With r²SCAN+D3(BJ), we obtain for trigonal ordered Mg0.25Zn0.75S [P3m1, No. 156] (under biaxial strain of -1.5% in the (0001) plane) an energy relative to the unstrained cell of 4.253 meV/atom and a mean in-plane stress, positive in tension of -2.308 GPa. With PBE, we obtain for a sheet of HfZrSe4 (+1% biaxial strain in its plane) an energy relative to the unstrained cell of 1.936 meV/atom and a mean in-plane stress, positive in tension of 0.766 N/m. Calculations on trigonal VTiCl6 [P-31m, No. 162] (uniaxial strain ∥ [0001]: +1.6%) with PBE+D3(BJ) (remark: doubtful) yield an energy relative to the unstrained cell of 1.308 meV/atom. Calculations on CaCH2O3Cl [C2/m] (-1% biaxial strain in the (001) plane) with PBEsol yield an energy relative to the unstrained cell of 1.297 meV/atom and a mean in-plane stress, positive in tension of -1.530 GPa. With LDA, we obtain for cubic SnTe (+2.4% strain along [110], no Poisson relaxation) an energy relative to the unstrained cell of 4.539 meV/atom and a uniaxial stress, positive in tension of 1.907 GPa. Calculations on orthorhombic VTaTi2O8 [Pmm2, No. 25] (applied [100]–[001] shear of +3%) with PET-OMat-S (machine-learned potential) yield an energy relative to the unstrained cell of 1.371 meV/atom and a shear stress of 1.053 GPa. Calculations on Yb2SO [P4/mmm] (+1% biaxial strain in the (001) plane) with PBEsol (remark: 4f levels left out) yield an energy relative to the unstrained cell of 2.385 meV/atom and a mean in-plane stress, positive in tension of 2.206 GPa. With SevenNet-0 (machine-learned potential), we obtain for FeSi-type RuSi [P213] (+2.4% biaxial strain in the (001) plane) an energy relative to the unstrained cell of 7.024 meV/atom and a mean in-plane stress, positive in tension of 3.645 GPa. Calculations on an ultrathin sheet of TiZrS2Se2 (+0.5% in-plane uniaxial strain perpendicular to the shortest lattice vector) with PBEsol yield an energy relative to the unstrained cell of 0.189 meV/atom and a uniaxial stress, positive in tension of 0.358 N/m. With MACE-MPA-0 (machine-learned potential), we obtain for cubic ordered Mo0.875W0.125 [Im-3m, No. 229] (uniaxial strain ∥ [001]: -3%) an energy relative to the unstrained cell of 18.56 meV/atom and a uniaxial stress, positive in tension of -12.37 GPa. Calculations on cubic Hf3GeO8 [P-43m, No. 215] (under biaxial strain of -1% in the (111) plane) with SevenNet-l3i5 (machine-learned potential) yield an energy relative to the unstrained cell of 2.010 meV/atom and a mean in-plane stress, positive in tension of -3.017 GPa. Calculations on triclinic Sn2Hf2SeS7 [P1, No. 1] (ε_biax = +1.5% in the (001) plane, all other strains zero) with PET-MAD-S 1.6 (machine-learned potential) yield an energy relative to the unstrained cell of 5.421 meV/atom and a mean in-plane stress, positive in tension of 2.695 GPa.